DFT results

* CuC4ONH7Cl (C2/m), (010) surface, ending in 2 H over Cl, from the bulk band edges: HSE06 VBM depth below vacuum 6.41 eV
* VB2O4(110) (C2/c, monoclinic), terminated by O over B, from the bulk band edges: r2SCAN+U VBM depth below vacuum 5.27 eV
* MgCdSn2As4(001) (I-4, tetragonal), terminated by half a layer of As over MgSn, from the bulk band edges: HSE06 VBM depth below vacuum 5.41 eV
* rhombohedral antimony(III) iodide(10-11) (R-3, rhombohedral), terminated by I over I and Sb, from the bulk band edges: r2SCAN+rVV10 VBM depth below vacuum 6.21 eV
* BaReH9 (P63/mmc), (10-12) surface, ending in H over 2 H and 2 H, from the bulk band edges: r2SCAN VBM depth below vacuum 6.93 eV
* Sr4SnSe5(130) (I4, tetragonal), terminated by Sr4SnSe5 over Sr4SnSe5, from the bulk band edges: r2SCAN+rVV10 VBM depth below vacuum 4.21 eV
* BaZn(BO3)F (P-6), (11-22) surface, ending in O over O and BaZnBF, from the bulk band edges: r2SCAN VBM depth below vacuum 5.96 eV
* cobalt(II) orthovanadate(110) (Cmc2_1, orthorhombic), terminated by O over half a layer of O and CoVO, from the bulk band edges: HSE06 VBM depth below vacuum 8.01 eV
* M'-type lutetium orthotantalate(11-1), terminated by O over O, O and TaO, from the bulk band edges: r2SCAN VBM depth below vacuum 7.71 eV
* CaFe3Ti4O12 (Im-3), (211) surface, ending in O over O and Fe2Ti2O2, from the bulk band edges: r2SCAN+U VBM depth below vacuum 4.89 eV
* Ca3MgTe4(201) (Cmmm, orthorhombic), terminated by Te over Ca3MgTe2, from the bulk band edges: HSE06 VBM depth below vacuum 4.90 eV
* LaNiO2(O2) (P-1), (011) surface, ending in half a plane of O over O and LaNi, from the bulk band edges: r2SCAN+U VBM depth below vacuum 5.67 eV
* NaLa2IrO6 (P21/c), (001) surface, ending in 1.5 O (out of 2 O) over NaIr, from the bulk band edges: r2SCAN VBM depth below vacuum 4.62 eV
* Mg2ScNbO6 (R3), (11-20) surface, ending in O over 2 O, from the bulk band edges: HSE06 VBM depth below vacuum 8.10 eV
* shimazakiite-4O (dicalcium diborate), (100)-oriented surface, terminated by CaO (out of Ca2BO4) over CaBO3 (out of Ca2BO4) and B, from the bulk band edges: r2SCAN VBM depth below vacuum 5.46 eV
* YCu2O4(110) (I4_1/a, tetragonal), terminated by half a layer of Y over O, from the bulk band edges: r2SCAN VBM depth below vacuum 4.58 eV